Q: What does RPBE on r2SCAN+rVV10 geometries give for a shorted capacitor of polar (Pca21) Hf0.5Zr0.5O2 (001) between Si-ended WSi2(001) electrodes (8 cation planes thick, ordered alloy, tetragonal WSi2 strained to fit the film, abrupt single-domain model, polarization counted from cubic fluorite, polarized from bottom to top, with one O moved from the film's outermost layer into the electrode at the bottom interface, one per 53 Å², neutral cell) (remark: not checked against measurements; an unfinished lab check has two electrodes in the wrong order)?
A: The energy to transfer that O atom into the electrode is 3.53 eV.

Task: estimate the LAK on r2SCAN geometries result for an H atom (neighbours Ga at 1.73 Å (which has 4 O), In at 2.11 Å (5 O), In at 2.45 Å (5 O); nearest O at 2.56 and 2.66 Å) at an O vacancy holding one H (charge +1; as H on metal; the missing O was bonded to 3 In and 1 Ga; nearest metals Ga at 1.9 Å, In at 2.2 Å, In at 2.4 Å, In at 2.6 Å and Ga at 3.6 Å) in a-InGaZnO4 (remark: such values missed their lab check, which had only other elements; a learned potential made the glass).
Answer: quadrupolar coupling C_Q(²H) 0.058 MHz and electric-field-gradient (EFG) asymmetry η 0.22

Q: What does r2SCAN+rVV10 give for single In atom on suspended monolayer h-BN with a six-atom nanopore (one ring missing), 6 rim atoms each saturated by one H (remark: not checked against measurements)?
A: The through-plane migration barrier across the sheet from the landing site is 1.42 eV.

Q: What does r2SCAN+rVV10 give for a vacuum-separated HfO2 (111) slab containing 3 cation planes and constructed from the non-centrosymmetric orthorhombic structure (space group Pca2_1) (polar axis c, in-plane lattice relaxed, with areas as cut, bare) (remark: not checked against measurements)?
A: The effective coordination number (ECN) in cation layer 1, counting from the positively polarised face is 5.8, the effective coordination number (ECN) in cation layer 2, counting from the positively polarised face is 6.7 and the effective coordination number (ECN) in cation layer 3, counting from the positively polarised face is 5.7.

Q: What does r2SCAN+rVV10 give for AlCl3 adsorbed on Si(100)-(2×1), with one NH2 and one H on each dimer, and every NH2 on the same side of the row (coverage 0.85 per nm², intact)?
A: The sum of the net atomic Bader charges over the adsorbate is -0.02 e and the vacuum level shift upon adsorption is 1.16 eV.

Q: What does rev-vdW-DF2 give for *CCHCHCHC + *O → *CCHCHCC + *OH on Ir(211) (remark: not checked against measurements)?
A: The ΔE_rxn (species adsorbed separately) is 0.27 eV.

Task: estimate the RPBE//rev-vdW-DF2 result for Al(CH3CH(CH2)CH3)2(CH2CHCH2) adsorbed on Al/Rh-terminated RhAl(110) (remark: the same calculation in rev-vdW-DF2 missed its lab check; a bond is so stretched that an adsorbate may be little more than its pieces).
Answer: surface binding energy of the adsorbate, Eb (negative if bound) -0.82 eV and formation energy w.r.t. Al(s) + CH4(g) + H2(g) 9.31 eV

Task: estimate the r2SCAN+rVV10 result for the band of the C-H stretch of CH bonded to three C (4 modes per cell) at the reacting site after the step C-H* + MoO2Cl2 → C-MoO2Cl* + HCl on diamond C(111):H surface (one H per top-layer C) (0.9 nm² cell) (remark: the product may have lower forms).
Answer: intensity-weighted ⟨ν̃_harm⟩ 3010 1/cm, Morse estimate of the anharmonic vibrational wave number 2880 1/cm and harmonic frequency with H replaced by D 2212 1/cm

Task: estimate the HSE06 on r2SCAN+rVV10 geometries result for Y in place of Hf at the 180° domain wall on (010) in polar orthorhombic (Pca21) Hf0.5Zr0.5O2 (with the tetragonal pattern kept and the polar layers in register, cations ordered in planes that alternate along c, at -2% biaxial strain across the polar axis, charge -1, defect at (0, 0, 0) of the non-polar parent's cell, one defect per 53 Å² of wall) (remark: not checked against measurements; the periodic cell distorts the wall's potential step; uncorrected for its images' field, which can attract the wall).
Answer: magnitude of the energy change of the defect from one domain to the other 0.017 eV

Task: estimate the r2SCAN+rVV10 result for the tetragonal (P42/nmc) phase of Hf0.5Zr0.5O2 doped with Ba on 3.12% of cation sites, with 1.56% of the O sites vacant for charge compensation (clamped to the polar phase's (001) plane at 0% biaxial strain, in its own lowest orientation, one quasi-random Zr16Hf15BaO63 cell) (remark: this method missed its lab check; the tetragonal cell is distorted, and is tetragonal only on average).
Answer: average clamped static dielectric constant 34.0, zero-frequency out-of-plane permittivity, strain-clamped, with in-plane fourfold axis 34.3, smallest principal value of εr^S (static) 32.0, second-largest principal static permittivity at constant strain 33.6 and largest eigenvalue of the static dielectric tensor at fixed strain 36.4

Task: estimate the rev-vdW-DF2 result for an ordered monolayer of the phosphonic acid C12H27O3P (R-PO(OH)2 → RPO3H* + ½ H2, R = dodecyl) on clean tungsten (110) surface (remark: this kind of calculation missed its lab check).
Answer: surface coverage that minimizes the energy per molecule (out of 3.54, 4.04 and 4.72) 4.72 molecules/nm²

Task: estimate the ωB97M-V//ωB97X-D3(BJ) result for gaseous WOCl4(SMe2) (name: tetrachloro(dimethyl sulfide)oxotungsten).
Answer: W 5d AO contribution to the excess-electron MO (optimized anion) 68 %, Cl 3p AO contribution to the excess-electron MO (optimized anion) 28 % and r.m.s. radius of the attached electron's orbital in the geometry-optimised anion 1.7 Å

Q: What does r2SCAN+rVV10 give for a 4-atom Sn cluster on bare MgO(100) (lowest heaped or upright form)?
A: The minimum Sn-Sn interatomic distance in the cluster is 2.74 Å, the shortest distance to a surface O atom is 2.27 Å, the net Bader charge of the cluster is -0.27 e, the total Hirshfeld spin moment of the cluster is 0.0 μ_B and the adhesion energy from a single-point free-cluster reference at the supported geometry (positive if bound) is 2.66 eV.

Task: estimate the PBEsol ΔSCF on r2SCAN geometries result for a Hf atom (bonded to 4 O at 2.02 to 2.30 Å, 1 C at 2.06 Å and 1 N at 2.19 Å; bonded to the added C; 2.3 Å into the monoclinic HfO2(010) from the electrode's outer plane) at C on O's site (2.2 Å into the monoclinic HfO2(010) from the electrode's outer plane) in a stack of monoclinic HfO2(010) between TiN(001) electrodes (remark: atoms' shifts narrowly missed their lab check; one small model of the interface; the stack has a lower, rebuilt form; includes a wider rearrangement of the stack; the oxide's binding energies are probably too high).
Answer: ΔEB(Hf 4f) relative to HfF4 vapor (solid referred to the Fermi level, vapor to the vacuum level) -9.46 eV

Q: What does binary-encounter-Bethe (BEB) theory on Hartree-Fock orbitals with an ωB97M-V threshold give for gaseous Y(OMe) (name: methoxoyttrium) (remark: not checked against measurements; Hartree-Fock's electronic state may differ from DFT's)?
A: The electron-impact TICS at 50 eV is 10.3 Å², the electron-impact TICS at 70 eV is 10.2 Å², the electron-impact TICS at 100 eV is 9.53 Å², the electron-impact TICS at 200 eV is 7.30 Å², the electron-impact TICS at 500 eV is 4.22 Å² and the electron-impact TICS at 1000 eV is 2.55 Å².

Q: What does r2SCAN+rVV10 give for a 3-layer stack of WSi2N4 in AbBcBbA BaAcAaB AbBcBbA stacking (sites lettered from the bottom, anions in capitals) (remark: not checked against measurements)?
A: The interlayer adhesion energy per interface is 30.20 meV Å⁻², the electrostatic potential difference (vacuum above minus vacuum below) is 0.0 mV and the out-of-plane polarization P_2D (positive upward) is 0.000 pC/m.

Q: What does r2SCAN+rVV10 with HSE06 band edges give for a germanium-for-arsenic substitution in cubic indium monoarsenide (space group F-43m, cubic) (remark: this method missed its lab check)?
A: The most positive stable charge is 0.00 e and the lowest stable charge state is -1 e.

Q: What does r2SCAN with HSE06 band edges give for a niobium-for-silicon substitution in α-quartz silicon(IV) oxide (space group P3221, trigonal) (remark: such peaks were too low in GaN; this method missed its lab check on levels)?
A: The PL peak position for radiative hole capture by the 0 charge state is 3.28 eV.

Task: estimate the rev-vdW-DF2 result for CHNH2(a) → CHNH(a) + H(a) on the Ru(10-11) facet (remark: this method missed its lab check).
Answer: activation energy from the adsorbed reactant 0.67 eV

Task: estimate the DFT-HSE06 result for a tin-for-arsenic substitution in ordered In0.75Al0.25As (space group P-43m, cubic) (an ordered alloy) (remark: a charge may not be stable; not checked against measurements).
Answer: most positive stable charge 1 e

Task: estimate the RPBE//rev-vdW-DF2 result for MoF6 adsorbed on Mo(321) precovered with 10.8 H per nm² (1.11 nm² cell) (remark: the same calculation in rev-vdW-DF2 missed its lab check on clean surfaces; an adsorbed state may be short-lived; a ligand has nearly left the adsorbed molecule).
Answer: surface binding energy of the adsorbate, Eb (negative if bound) -1.02 eV

Task: estimate the ωB97M-V//ωB97X-D3(BJ) result for gaseous CHFBrI (name: bromofluoroiodomethane).
Answer: I 5p weight in the hole orbital created by vertical ionization 84 %, Br 4p weight in the hole orbital created by vertical ionization 15 % and hole-orbital RMS radius (vertical ionisation) 1.9 Å

Task: estimate the HSE06 on r2SCAN geometries result for an O atom (bonded to 2 Ga and 2 Zn; 3.01 Å from the defect) at interstitial H (charge +1; as a hydroxyl; nearest metals Zn at 2.4 Å, Ga at 2.6 Å, Ga at 2.6 Å, Zn at 2.8 Å and Zn at 2.8 Å) in amorphous Ga-Zn mixed oxide with a molar Ga-to-Zn ratio of 5:1 (remark: such values missed their lab check; a learned potential made the glass).
Answer: ¹⁷O QCC (C_Q) -2.66 MHz

Q: What does HSE06 (relaxed in HSE06) give for F on O's site in amorphous In-Ga-Zn oxide (In:Ga:Zn = 4:1:1) (at an O site originally bonded to Ga at 1.85 Å, Ga at 1.87 Å, In at 2.13 Å, Fermi level at the conduction band minimum, against ½F2 and ½O2) (remark: a learned potential made the glass; not checked against measurements; one site in one model)?
A: The ΔEf (charge +1) is -0.77 eV.